[MS2] cubic CoFeVSi (F4̄3m, no. 216), neutral Co-on-Fe antisite defect (Co_Fe), 32-atom simulation cell, with respect to the elemental phases (remark: doubtful: it includes the strain energy of another functional's geometry): energy of formation = -0.3 eV
[rVV10] trigonal Mo₃WSe₂Te₆ (P3m1, no. 156), neutral Se-on-Te antisite defect (SeTe) (site 5 of 6), 36-atom simulation cell, with respect to the elemental phases: energy of formation = -0.7 eV
[MACE-MPA-0 (machine-learned potential)] triclinic Ga₇InAs₈ (P1, no. 1), neutral Ga vacancy (VGa) (site 6 of 7), 32-atom simulation cell, with respect to the elemental phases: energy of formation = 2.4 eV
[PBEsol] rhombohedral SnZnPd₄Li₂ (R3̄m, no. 166), neutral Pd-on-Zn antisite defect (PdZn), 32-atom simulation cell, with respect to the elemental phases: energy of formation = 1.2 eV